First-principles data

- near-interface oxygen vacancy in the a-Al2O3/ZnO(11-20) stack, a-Al2O3 side, 5.3 Å from interface 2, site with 3 Al nearest neighbors: DFT-r2SCAN (remark: one site in one model; one charge is only metastable; a nearby site is lower; a lower state of another sort isn't counted; not converged with the cell's size; a lower structure may be missing; the same calculation in HSE06 missed its lab check) E(+2/+1) − E_V, with E_V of ZnO 3.48 eV, E(+2/0) − E_V, with E_V of ZnO 2.59 eV